Simulation summary

| formula | case | functional | remark | result |
|---|---|---|---|---|
| N in an interstitial site at the commensurate WSi2(110)/TiN(111) interface, WSi2 in its tetragonal form and TiN with Ti termination | areal solute density 1/0.71 nm⁻², commensurate 4:9 surface cells, θ = 0.2°, ε(TiN) = 1.2%, 0.4% | r2SCAN | not checked against measurements; an idealized interface, with no sites tried inside the TiN; the conductor would break within itself first | free-surface segregation energy from an interstitial site in bulk WSi2 (negative if bound) (solute on the TiN fracture surface) -5.90 eV |
| C interstitial at the coincidence interface between tetragonal WSi2(110) and Ta-terminated TaN(0001) (WC structure) | areal solute density 1/0.71 nm⁻², commensurate 4:9 surface cells, θ = 0.2°, ε(TaN) = 3.1%, 2.3% | r2SCAN | not checked against measurements; an idealized interface, with no sites tried inside the TaN; the host has moments that may be an artifact; the conductor would break within itself first | free-surface segregation energy from an interstitial site in bulk WSi2 (negative if bound) (solute on the TaN fracture surface) -5.74 eV |